First-principles data

GaN, Be_Ga-V_Ga complex, charge -2, spin 1, about C1 symmetry, nucleus: Be with 4 N at 1.76 to 1.82 Å, part of the defect, 1.76 Å from the atom with the most spin by HSE06 hybrid DFT => ⁹Be hyperfine eigenvalue with the smallest magnitude 1.08 MHz, ⁹Be hyperfine tensor principal value intermediate in absolute size 2.64 MHz, principal hyperfine value of Be-9, largest in magnitude 3.05 MHz